| crystal | symmetry | system | method | remark | result |
|---|---|---|---|---|---|
| Hf₃CN₂ | #11 | -1% equibiaxial strain in (001) | DFT (r2SCAN) | - | longest distance from C to its first shell of neighbours 2.269 Å; strain normal to the (001) plane 0.663 % |
| YPbPS | #123 | +1.2% equibiaxial strain in (001) | DFT-PBE | without LO-TO splitting | highest zone-center phonon 199 cm-1 |
| CoNi3Si8 | C2/m | +0.5% uniaxial strain along [010] | DFT-PBE | - | calculated band gap 0.00 eV |
| TlGaSeTe | #187 | - | PBE+D3(BJ) | doubtful | elastic constant C44 7.76 GPa; Poisson's ratio (Hill average) 0.282 |